Au1 Gd1 Te2(001) surface in C2/m; r2SCAN; ionisation energy 5.91 eV
N6 Sc1 Ti4 in Cmcm; r²SCAN+DMFT at 600 K with no U on the anions; ∫σ_DMFT(ω)dω/∫σ_band(ω)dω for ħω below 0.5 eV 95 %; DMFT luminous transmittance of a 10 nm thick metallic film 63 %; solar absorptance αs of a planar surface (DMFT) 67.4 %; optical absorption coefficient α at λ = 5000 nm (DMFT) 22.0 per μm; R(5000 nm) from DMFT 71 %; paramagnetic gap from the DMFT optics calculation 0.0 eV